Within LAK on r2SCAN geometries, a Ga atom (bonded to 4 O; 3.51 Å from the defect) at an O vacancy (charge 0; the missing O was bonded to 2 In and 1 Zn; nearest metals In at 1.8 Å, In at 1.9 Å, Zn at 2.0 Å, Ga at 3.0 Å and Zn at 3.4 Å) in amorphous InGaZnO4 (cooled at 3 K/ps) (remark: such values missed their lab check; a learned potential made the glass) is found to have a gallium-71 quadrupolar coupling C_Q of -23.9 MHz.